Calculated properties

| formula | space group | theory | result |
|---|---|---|---|
| Zr4SnC3 | R-3m | r2SCAN | density 6.90 g/cm³; cohesive energy 7.05 eV/atom; states at Fermi level 0.28 per eV per atom |
| CaCdO2 | No. 166 | r2SCAN | density 5.75 g/cm³; energy above competing phases 1 meV/atom; cohesive energy 4.46 eV/atom |